Calculated properties

When CdPtSn (space group F-43m) is calculated with r2SCAN, the electron-phonon coupling constant λ is 0.387 and the electrons' mean free path at 300 K is 13.41 nm. When sphalerite-type CdTe (uniaxially strained by -1.6% along [110]) is calculated with HSE06, the lowest optical phonon at the zone centre (negative if imaginary) is 136.7 cm⁻¹. We ran r2SCAN on half-Heusler PdSbY (-2.4% (001) biaxial strain) and found that its density is 7.599 g/cm³, its mean distance to the nearest neighbour is 2.825 Å, its shortest distance from Pd to its first shell of neighbours is 2.825 Å, its longest distance from Pd to its first shell of neighbours is 2.825 Å and its strain normal to the (001) plane is 2.249 %. When CdPb3S3Se (space group R3m) (lattice fixed to that of MgPb3S3Se) is calculated with sX-LDA, the computed band gap is 0.6 eV.